The (110) surface of CuFeCr4S8 (F-43m) (ending in half a plane of Cr2S4 over CuFeCr2S4) was studied in r2SCAN meta-GGA, where its outward relaxation of surface S atoms relative to the slab center equals 0.01 Å and its outward relaxation of surface Cr atoms relative to the slab center equals -0.28 Å.
Within r2SCAN meta-GGA, the (100) surface of Sc4Ir7Ge6 (Im-3m) (ending in half a plane of Sc4Ir2 over Ge) is found to have an outward relaxation of surface Sc atoms relative to the slab center of -0.24 Å and an outward relaxation of surface Ir atoms relative to the slab center of -0.14 Å.
a TiAs(0001) slab (P63/mmc, No. 194) (top layer a half layer of As, then Ti) was studied in r2SCAN meta-GGA, where its outward relaxation of surface As atoms relative to the slab center equals 0.01 Å.
Within r2SCAN meta-GGA, a bixbyite Y2O3(111) slab (top layer 3 O, then 3 O and 3 O) is found to have an outward relaxation of surface O atoms relative to the slab center of -0.09 Å.
The (10-1) surface of Ba2GeSe2S2 (P21/m) (ending in Ba over S) was studied in r2SCAN+rVV10, where its outward relaxation of surface Ba atoms relative to the slab center equals -0.21 Å.
a 6H-ZnSe(21-30) slab (top layer a half layer of ZnSe, then ZnSe) was studied in r2SCAN meta-GGA, where its outward relaxation of surface Zn atoms relative to the slab center equals -0.59 Å and its outward relaxation of surface Se atoms relative to the slab center equals 0.09 Å.
a Sc3Ba4O10(001) slab (I4/mmm, No. 139) (top layer O, then Ba) was studied in r2SCAN meta-GGA, where its outward relaxation of surface O atoms relative to the slab center equals -0.01 Å.
a Rh5Ti3(201) slab (Pbam, No. 55) (top layer TiRh, then Rh) was studied in r2SCAN meta-GGA, where its outward relaxation of surface Ti atoms relative to the slab center equals -0.11 Å and its outward relaxation of surface Rh atoms relative to the slab center equals -0.11 Å.